Calculated properties

Q: What does PBEsol give for Cl on Si's site near Si on Ti's site in Si2Ti (space group Fddd, No. 70) (a shortest, b intermediate, c longest) (remark: not checked against measurements)?
A: The formation energy relative to that of off-center Cl on Ti's site is -0.65 eV.